trisilylamine adsorbed on bare monoclinic HfO2(-111), molecularly adsorbed at 0.76 per nm² | RPBE-D3//r2SCAN+rVV10 (remark: not checked against measurements; at best metastable, as a reacted form is lower in r2SCAN+rVV10) | adsorption energy, negative when adsorption is favourable: -1.28 eV
CH3NCH2(ads) on HfSi(210) (Si-term., b < c < a) | rev-vdW-DF2 (remark: this method missed its lab check) | surface binding energy of the adsorbate, E_b (negative if bound): -1.70 eV | E_f [CH4(g)/NH3(g)/H2(g) reference]: 1.41 eV
SiCl4 on the Si(100)-(2×1):Cl surface, one Cl on every dimer atom, molecularly adsorbed at 0.85 per nm² | r2SCAN+rVV10 (remark: not checked against measurements) | adsorption energy, negative when adsorption is favourable: -0.28 eV
H2(ads) on Rh(111) precovered with cyclopentadienyl (Cp) groups at 1.3 per nm², supercell area of 1.57 nm² | optB88-vdW//rev-vdW-DF2 (remark: the same calculation in rev-vdW-DF2 missed its lab check on clean surfaces; it may split as it lands) | surface binding energy of the adsorbate, E_b (negative if bound): -0.33 eV
HfCl4 on fluorinated α-Al2O3(1-102) with 8.2 nm⁻² terminal F and 8.2 nm⁻² bridging F, molecularly adsorbed at 0.82 per nm² | rev-vdW-DF2//r2SCAN+rVV10 (remark: not checked against measurements; partly dissociated, with a bond stretched by over 18%; the surface is metastable, as it has a lower form; at best metastable, as a reacted form is lower in r2SCAN+rVV10; a bond of the surface opens) | adsorption energy, negative when adsorption is favourable: -1.48 eV
SiH2Cl2 on an a-InGaZnO4 surface with an OH density of 6.9 nm⁻², molecularly adsorbed at 0.86 per nm² | RPBE-D3//r2SCAN+rVV10 (remark: not checked against measurements; one small patch, and a learned potential made the glass; the surface is metastable, as it has a lower form; at best metastable, as a reacted form is lower in r2SCAN+rVV10) | adsorption energy, negative when adsorption is favourable: -0.74 eV
Al(EtCp) adsorbed on Al/Ni-terminated NiAl(110) | optB88-vdW//rev-vdW-DF2 (remark: the same calculation in rev-vdW-DF2 missed its lab check) | surface binding energy of the adsorbate, E_b (negative if bound): -2.52 eV | formation energy relative to Al(s), CH4(g) and H2(g): 5.20 eV
SiH4 adsorbed on RhSi(011) (MnP type, b < a < c setting) with Si termination | RPBE//rev-vdW-DF2 (remark: the same calculation in rev-vdW-DF2 missed its lab check) | surface binding energy of the adsorbate, E_b (negative if bound): 0.14 eV
atomic F adsorbed on α-cristobalite SiO2(101) with 4.9 Si-H per nm², adsorbate density 0.61 nm^-2 | RPBE-D3//r2SCAN+rVV10 (remark: not checked against measurements; at best metastable, as a reacted form is lower in r2SCAN+rVV10; a bond of the surface opens) | adsorption energy, negative when adsorption is favourable: -0.96 eV | adsorption energy with respect to 1/2 F2(g): 0.01 eV
atomic Cl adsorbed on Ni/Si-terminated NiSi(111) precovered with 10.4 O per nm², 1.16 nm² cell | RPBE//rev-vdW-DF2 (remark: the same calculation in rev-vdW-DF2 missed its lab check on clean surfaces; the surface itself rearranges; the layer rearranges into a lower form than its reference; an adsorbed state may be short-lived; the layer has a lower arrangement that the search missed; the search may have missed a lower arrangement of the layer; may include a further rebuilding of the surface) | surface binding energy of the adsorbate, E_b (negative if bound): -3.17 eV | adsorption energy difference from the bare surface (positive if weaker): 0.28 eV
cyclo[CH(CH2CH3)CH2CH2CH2CH2] adsorbed on Ru/Si-terminated CsCl-type RuSi(110) | r2SCAN+rVV10//rev-vdW-DF2 (remark: the same calculation in rev-vdW-DF2 missed its lab check) | surface binding energy of the adsorbate, E_b (negative if bound): -0.88 eV | formation energy (reference species: CH4(g), H2(g)): 4.38 eV
MeSO3H adsorbed on bare Cu(111), coverage 1.14 per nm², intact | vdW-DF2 (remark: the same calculation in r2SCAN+rVV10 missed its lab check) | adsorption energy, negative when adsorption is favourable: -0.41 eV